Simulation summary

[DFT-r2SCAN] Sr2CeSnO6 in P21/c: average atomic basin volume of strontium from Bader analysis = 16.8 Å³, average atomic basin volume of cerium from Bader analysis = 15.2 Å³, average atomic basin volume of tin from Bader analysis = 10.0 Å³, average atomic basin volume of oxygen from Bader analysis = 14.6 Å³
[r²SCAN+rVV10] CaPuBr6 in R-3: Pu-site μ_spin magnitude (incl. SOC) = 3.83 μB, total spin moment M_spin with spin–orbit coupling (SOC) = 3.86 μB per formula unit